Computed values

According to r2SCAN, Ir$_2$HfIn [No. 139] has a crystallographic density D$_x$ of 16.70 g/cm3, an average nearest-neighbor distance of 2.816 Å and a mean nearest-neighbour (NN) distance of indium for a coordination number of 8 of 2.816 Å.